Calculated properties

tetragonal O₄SiZr (I4₁/amd, #141), hydrogen–vacancy complex (Hᵢ–V(O)), charge 0, spin 1/2, about Cs symmetry, nucleus: O with 1 Si at 1.62 Å and 2 Zr at 2.12 to 2.25 Å, 4.42 Å from the atom with the most spin, mean of 2 alike
functional: HSE
remark: this charge is never the stable one
isotropic hyperfine interaction with the oxygen-17 nucleus: -15.8 MHz
¹⁷O dipolar hyperfine coupling T (A∥ = a_iso + 2T): -1.74 MHz
Voronoi atomic spin population ρ: 0.011 electrons
s contribution to the site's PAW-sphere spin magnetisation: 0.002 electrons
atomic p spin population ρ_p (PAW sphere): 0.007 electrons

alpha-quartz SiO2 (P3221), B on Si's site next to interstitial Na, charge +1, spin 1/2, about C1 symmetry, nucleus: O with 2 Si at 1.60 to 1.62 Å, 2.5 Å from the atom with the most spin
functional: r2SCAN on HSE06 geometries
remark: not fully relaxed; in a test radical the isotropic part was over 25% off the all-electron value
isotropic hyperfine interaction with the oxygen-17 nucleus: -20.9 MHz
¹⁷O dipolar hyperfine coupling T (A∥ = a_iso + 2T): -14.8 MHz